Calculated properties

r²SCAN+rVV10 gives AgBiPo2 (R-3m, no. 166) an E_f of -0.06 eV/atom.
HSE06 predicts that CsSrAs (P4/nmm, no. 129) has a cell volume per atom of 41.7 A^3/atom.